Computed values

According to r2SCAN-D4//ωB97X-D3(BJ), the gas-phase dissociative ionization e⁻ + InH2(hmds) → InH2⁺ + hmds + 2 e⁻ (hmds: bis(trimethylsilyl)amido) (remark: not checked against measurements) has a minimum energy thermochemically required for the reaction at 0 K of 10.05 eV.
At the B2GP-PLYP-D3(BJ)//ωB97X-D3(BJ) level, the gas-phase ion-pair formation e⁻ + RuI2(CO)2 → RuI2(CO)⁻ + CO⁺ + e⁻ (remark: not checked against measurements) shows a minimum energy thermochemically required for the reaction at 0 K of 12.71 eV.
According to r2SCAN-D4//ωB97X-D3(BJ), the dipolar dissociation (DD) channel e⁻ + InClBr2 → Cl⁻ + [InBr2]⁺ + e⁻ (gas phase) (remark: not checked against measurements) has a minimum energy thermochemically required for the reaction at 0 K of 7.93 eV.
At the r2SCAN-D4//ωB97X-D3(BJ) level, the dipolar dissociation (DD) channel e⁻ + VOF → F⁻ + [VO]⁺ + e⁻ (gas phase) (remark: not checked against measurements) shows a minimum energy thermochemically required for the reaction at 0 K of 9.86 eV.
At the CCSD(T)//ωB97X-D3(BJ) level, dissociative electron attachment to gas-phase OsCl3 yielding Cl⁻ and OsCl2 (remark: not checked against measurements) shows a minimum energy thermochemically required for the reaction at 0 K of -0.55 eV.
According to CCSD(T)//ωB97X-D3(BJ), the gas-phase dissociative ionization e⁻ + InMe2Et → InMe2 + C2H5⁺ + 2 e⁻ (remark: not checked against measurements) has a minimum energy thermochemically required for the reaction at 0 K of 10.60 eV.
According to B2GP-PLYP-D3(BJ)//ωB97X-D3(BJ), the gas-phase dissociative electron attachment e⁻ + AlMe2(nPr) → AlMe2 + nPr⁻ (remark: not checked against measurements) has a minimum energy thermochemically required for the reaction at 0 K of 3.38 eV.
At the B2GP-PLYP-D3(BJ)//ωB97X-D3(BJ) level, the gas-phase dissociative ionization e⁻ + HfCp2(NH2)2 → HfCp2(NH2)⁺ + NH2 + 2 e⁻ (remark: not checked against measurements) shows a minimum energy thermochemically required for the reaction at 0 K of 9.01 eV.
According to B2GP-PLYP-D3(BJ)//ωB97X-D3(BJ), the gas-phase dissociative ionization e⁻ + SeCl2 → SeCl + Cl⁺ + 2 e⁻ (remark: not checked against measurements) has a minimum energy thermochemically required for the reaction at 0 K of 15.28 eV.
According to ωB97M-V//ωB97X-D3(BJ), the gas-phase dissociative ionization e⁻ + Si(SiMe3)Cl3 → Si(SiMe3)Cl2 + Cl⁺ + 2 e⁻ (remark: not checked against measurements) has a minimum energy thermochemically required for the reaction at 0 K of 17.66 eV.
At the PBE0-D3(BJ)//ωB97X-D3(BJ) level, the gas-phase dissociative ionization e⁻ + HMe-amd → CH3NHCNCH3 + CH3⁺ + 2 e⁻ (parent molecule: N,N'-dimethylacetamidine) shows a minimum energy thermochemically required for the reaction at 0 K of 13.69 eV.
At the CCSD(T)//ωB97X-D3(BJ) level, dissociative electron attachment to gas-phase CH2(SiCl3)2 yielding H⁻ and SiCl3CHSiCl3 (parent molecule: bis(trichlorosilyl)methane) (remark: not checked against measurements) shows a minimum energy thermochemically required for the reaction at 0 K of 3.55 eV.
According to CCSD(T)//ωB97X-D3(BJ), the gas-phase ion-pair formation e⁻ + HfBr(NMe2) → HfBr⁺ + NMe2⁻ + e⁻ (remark: not checked against measurements; the spin-orbit correction may lower a closed shell slightly too much) has a minimum energy thermochemically required for the reaction at 0 K of 10.71 eV.
According to r2SCAN-D4//ωB97X-D3(BJ), the gas-phase dissociative ionization e⁻ + Co(SiCl3) → Co⁺ + SiCl3 + 2 e⁻ (remark: not checked against measurements) has a minimum energy thermochemically required for the reaction at 0 K of 10.55 eV.
According to ωB97M-V//ωB97X-D3(BJ), the gas-phase dissociative ionization e⁻ + HfCl(NH2) → HfCl⁺ + NH2 + 2 e⁻ (remark: not checked against measurements; the spin-orbit correction may lower a closed shell slightly too much; spin-contaminated) has a minimum energy thermochemically required for the reaction at 0 K of 11.53 eV.
At the ωB97M-V//ωB97X-D3(BJ) level, the gas-phase electron-impact dissociative ionization e + Al(SiH3)Cl → Al(SiH3)⁺ + Cl + 2e (remark: not checked against measurements) shows a minimum energy thermochemically required for the reaction at 0 K of 11.04 eV.